Calculated properties

crystal; symmetry; method; bulk elastic modulus [GPa]
Ga6TiMg; P4/mmm; GGA-PBEsol; 80